Compound; Space group; System; Method; Result; experimental value
Rb4NiO2I3; P-1; -; r2SCAN; "maximum magnetic moment on an individual atom 0.66 μB; saturation magnetization 0.03 T; min(E_non-FM) − E_FM 0.0 meV per magnetic atom"; -
tetragonal BaCr2P2; I4/mmm; -; r2SCAN; "maximum magnetic moment on an individual atom 2.79 μB; saturation magnetization 0.00 T; magnitude of the spin polarisation P at the Fermi energy 0.0 %; min(E_non-FM) − E_FM -129 meV per magnetic atom"; -
orthorhombic BeB4; Pnma; -; PBE; formation enthalpy 0.10 eV per atom; BeB4 (phase not stated): formation enthalpy = -20.8 kcal/mol, or -0.18 eV/atom (298 K)
hexagonal CsCr2F5; P-62m; -; r2SCAN+U; "volumetric mass density 3.96 g/cc; energy relative to competing phases 141 meV atom⁻¹"; -
triclinic Li2CoW2O8; P-1; -; r2SCAN+U; "maximum spin polarization of the current over all directions 0.0 %; max. AM spin splitting 0.00 eV; mean altermagnetic band splitting 0.000 eV"; -
orthorhombic BaCaSi; Pnma; -; PBE; volume per atom 33.1 Å^3/atom; -
tetragonal TlAlF4; I4/mcm; -; an optimally tuned hybrid with spin-orbit coupling; calculated electronic band gap 7.18 eV; -
orthorhombic LiMgVF7; C222_1; element: Li; PBEsol+U+V (each end's U and V by linear response); average open-circuit voltage (OCV) for full lithium removal at the PBEsol+U+V level 5.25 V; -
tetragonal YNiTe; P4/nmm; -; PBE; "volumetric mass density 7.37 g/cc; energy relative to competing phases 249 meV atom⁻¹; cohesive energy E_c 4.52 eV per atom; density of states at the Fermi level 0.58 per eV per atom"; -
orthorhombic Rb3Pt4Tl2In; Cmmm; -; r2SCAN; formation enthalpy -0.23 eV per atom; -
trigonal KBiF6; P-31c; -; LDA; magnetic moment per atom 0.00 μB/atom; -
monoclinic HgVO3; C2/m; -; r2SCAN; bulk modulus K 48 GPa; -